{"compound": "YZr3", "space_group": "P4/mmm, no. 123", "method": "r²SCAN", "min. optical phonon freq. at Γ (imag. as negative) [1/cm]": 68.60, "phonon resistivity ρ_ph perpendicular to c at T = 300 K [μΩ-cm]": 61.82, "ρ_c (phonon-limited, 300 K) [μΩ-cm]": 69.36, "electron-phonon interaction constant lambda": 0.761, "300 K electron mean free path [nm]": 2.313}
{"compound": "Cu3Hg2Pd", "space_group": "P-3m1, no. 164", "method": "r²SCAN", "DOS within ~0.4 eV of E_F [states/eV per atom]": 0.301, "ω_max(Γ) of the simulation cell [1/cm]": 173.1, "formation energy referenced to the Pm-3m phases of PdCu and HgCu [meV/atom]": -41.70}